{"formula": "GaN", "case": "V_Ga-Si_Ga associate, charge +1, spin 3/2, about C1 symmetry, nucleus: Ga with 4 N at 1.92 to 1.98 Å, 5.16 Å from the atom with the most spin", "xc": "DD-PBE0 on HSE06 geometries", "remark": "a state with opposed spins is lower; the ground state is unsure", "nuclear quadrupole coupling constant (NQCC) of gallium-69 [MHz]": -11.3, "site spin magnetisation (Voronoi-cell integration) [electrons]": -0.005}
{"formula": "β-Ga₂O₃", "case": "Oᵢ-Si_Ga associate, charge 0, spin 1/2, on the Ga site with 4 O at a mean 1.84 Å, about C1 symmetry, nucleus: Ga with 6 O at 1.92 to 2.09 Å, 3.38 Å from the atom with the most spin", "xc": "HSE06 hybrid DFT", "remark": "this charge is never the stable one", "nuclear quadrupole coupling constant (NQCC) of gallium-69 [MHz]": -12.9, "electric field gradient asymmetry parameter": 0.63, "site spin magnetisation (Voronoi-cell integration) [electrons]": -0.001, "s-projected spin magnetization within the atom's PAW sphere [electrons]": -0.001, "integrated p spin density inside the atomic PAW sphere [electrons]": -0.001, "d-orbital spin population in the atom's PAW sphere [electrons]": 0.001}
{"formula": "InGaZnO₄", "sg": "P2/m", "case": "V_Zn-Hf_In associate, Ga and Zn ordered in rows, charge 0, spin 1/2, on the In site with 6 O at a mean 2.19 Å, about C1 symmetry, nucleus: Ga with 5 O at 1.87 to 2.18 Å, 1.89 Å from the atom with the most spin", "xc": "r2SCAN on HSE06 geometries", "remark": "this charge is never the stable one", "nuclear quadrupole coupling constant (NQCC) of gallium-69 [MHz]": -9.22, "site spin magnetisation (Voronoi-cell integration) [electrons]": -0.010}